| Compound | Space group | Theory | Remark | Mixing energy relative to AgBiSe2 and AgBiS2 in the R-3m structure [meV/atom] |
|---|---|---|---|---|
| monoclinic AgBiSeS | P2/m, No. 10 | HSE06 | doubtful: it includes the strain energy of another functional's geometry | 6.971 |